Calculated properties

We ran r2SCAN on an O atom (bonded to 2 In and 1 Zn; to 3 In and 1 Zn without the defect; 3.34 Å from the defect) at interstitial H (charge -1; as a hydroxyl; nearest metals Zn at 2.4 Å, In at 2.6 Å, In at 2.7 Å, Zn at 2.8 Å and In at 2.9 Å) in amorphous indium zinc oxide with an atomic In:Zn ratio of 2:1 (remark: such values missed their lab check; a learned potential made the glass; it may ionize in a larger cell; metals trap two of the electrons, and in HSE06 such forms are almost never as stable as charge +1; includes a lasting rearrangement of the glass) and found that its electric quadrupole coupling constant C_Q of the O-17 nucleus is 3.35 MHz and its η (EFG) is 0.38.
When an O atom (bonded to 4 In at 2.11 to 2.21 Å) in amorphous In2O3 (defect-free, quenched sample 5) is calculated with r2SCAN (remark: such values missed their lab check; a learned potential made the glass), the electric quadrupole coupling constant C_Q of the O-17 nucleus is -1.58 MHz and the η (EFG) is 0.73.
We ran LAK on r2SCAN geometries on an O atom (bonded to 2 In, 1 Ga and 1 Zn; 3.19 Å from the defect) at an O vacancy (charge +2; the missing O was bonded to 2 In and 2 Zn; nearest metals In at 1.8 Å, Zn at 2.0 Å, Zn at 2.3 Å, In at 3.0 Å and Ga at 3.3 Å) in a-In–Ga–Zn–O with cation ratio In:Ga:Zn = 2:3:1 (remark: such values missed their lab check; a learned potential made the glass) and found that its electric quadrupole coupling constant C_Q of the O-17 nucleus is 3.11 MHz.
When an O atom (bonded to 2 Ga and 1 Zn; 3.39 Å from the defect) at an O vacancy holding two H (charge +2; as one H on metal and a hydroxyl; the missing O was bonded to 2 Ga and 1 Zn; nearest metals Ga at 1.8 Å, Ga at 1.9 Å, Zn at 3.2 Å, Ga at 3.4 Å and Ga at 3.5 Å) in amorphous gallium zinc oxide with an atomic Ga:Zn ratio of 2:1 is calculated with HSE06 on r2SCAN geometries (remark: such values missed their lab check; a learned potential made the glass), the electric quadrupole coupling constant C_Q of the O-17 nucleus is 5.75 MHz.
We ran HSE06 on r2SCAN geometries on an O atom (bonded to 1 Ga and 3 Zn; 2.73 Å from the defect) (the higher in coupling of 2 such) at an O vacancy (charge +2; the missing O was bonded to 2 Ga and 2 Zn; nearest metals Ga at 1.8 Å, Ga at 2.0 Å, Zn at 2.1 Å, Zn at 2.6 Å and Zn at 3.4 Å) in amorphous Ga-Zn oxide (Ga:Zn = 1:1) (remark: such values missed their lab check; a learned potential made the glass) and found that its electric quadrupole coupling constant C_Q of the O-17 nucleus is -2.72 MHz.
We ran LAK on r2SCAN geometries on an O atom (bonded to 2 In and 1 Ga; 3.32 Å from the defect) at interstitial H (charge -1; as a hydroxyl; nearest metals Ga at 2.4 Å, Ga at 2.6 Å, Zn at 2.7 Å, Ga at 2.8 Å and In at 3.0 Å) in a-In–Ga–Zn–O with cation ratio In:Ga:Zn = 1:4:1 (remark: such values missed their lab check; a learned potential made the glass; it may ionize in a larger cell; metals trap two of the electrons, and in HSE06 such forms are almost never as stable as charge +1) and found that its electric quadrupole coupling constant C_Q of the O-17 nucleus is 4.88 MHz.
We ran LAK on r2SCAN geometries on an O atom (bonded to 3 Ga and 1 Zn; 3.39 Å from the defect) at an O vacancy (charge 0; the missing O was bonded to 3 Ga; nearest metals Ga at 1.6 Å, Ga at 1.7 Å, Ga at 2.1 Å, Zn at 2.8 Å and Ga at 3.0 Å) in amorphous Ga-Zn oxide (Ga:Zn = 5:1) (remark: such values missed their lab check; a learned potential made the glass) and found that its electric quadrupole coupling constant C_Q of the O-17 nucleus is 2.71 MHz.
When an O atom (bonded to 2 In and 2 Zn at 1.99 to 2.19 Å) in a-In–Ga–Zn–O with cation ratio In:Ga:Zn = 1:1:4 (defect-free, melt-quenched sample 5) is calculated with HSE06 on r2SCAN geometries (remark: such values missed their lab check; a learned potential made the glass), the electric quadrupole coupling constant C_Q of the O-17 nucleus is 3.43 MHz.